- film of trigonal titanium diselenide (0001) on cubic zinc selenide (100): r²SCAN+rVV10 (remark: this method failed a lab check: work of separation) work of separation W_sep 0.300 J/m^2
- film of hexagonal strontium(0001) on B1 lithium fluoride (100): r²SCAN+rVV10 (remark: this method failed a lab check: work of separation) work of separation W_sep 0.156 J/m^2
- film of cubic cadmium sulfide (110) on orthorhombic antimony selenide (100): r²SCAN+rVV10 work of separation W_sep 0.360 J/m^2, shortest film–substrate distance 3.09 angstrom, interface dipole potential step ΔV 0.644 eV
- film of α-Ta(110) on orthorhombic dinickel silicide (100), coincidence cell 2: r²SCAN+rVV10 work of separation W_sep 4.53 J/m^2, shortest film–substrate distance 2.36 angstrom, work function difference (film minus the substrate) 0.107 eV
- film of orthorhombic zinc silicon nitride (100) on hexagonal gallium nitride (10-10): r²SCAN+rVV10 work of separation W_sep 4.01 J/m^2, shortest film–substrate distance 1.78 angstrom, interface dipole potential step ΔV 0.0704 eV
- film of tetragonal TiAlN2(110) [rock salt (100)] on tetragonal BaNb7O9(001), coincidence cell 2: r²SCAN+rVV10 work of separation W_sep 2.78 J/m^2, shortest film–substrate distance 1.91 angstrom, work function difference (film minus the substrate) -0.565 eV
- film of hexagonal beryllium oxide (10-10) on tetragonal magnesium hydride (101): r²SCAN+rVV10 work of separation W_sep 1.58 J/m^2, shortest film–substrate distance 1.48 angstrom, interface dipole potential step ΔV -0.126 eV
- Ag(111) on Ta2O5(100) (B-type pentoxide structure): r²SCAN+rVV10 (remark: this method failed a lab check: a work of adhesion's change between two substrates) work of separation W_sep 0.630 J/m^2, work of adhesion (limited to the metal's work of cohesion) 0.629 J/m^2, wetting angle 119 deg
- film of tetragonal BST50(110) [perovskite (100)] on tetragonal strontium molybdate (001): r²SCAN+rVV10 work of separation W_sep 1.18 J/m^2, shortest film–substrate distance 2.19 angstrom, interface dipole potential step ΔV 1.02 eV
- film of rhombohedral indium fluoride (01-12) on orthorhombic Bi2MoO6(120): r²SCAN+rVV10 work of separation W_sep 0.575 J/m^2, shortest film–substrate distance 2.07 angstrom, interface dipole potential step ΔV -0.132 eV
- film of orthorhombic barium chloride (001) on orthorhombic SrCaGe(001), coincidence cell 2: r²SCAN+rVV10 work of separation W_sep 0.956 J/m^2, shortest film–substrate distance 2.73 angstrom, interface dipole potential step ΔV -0.0900 eV
- Fm-3m Au(111) on P42/mnm SnO2(110), fit 4: r²SCAN+rVV10 (remark: this method failed a lab check: work of separation) work of separation W_sep 1.02 J/m^2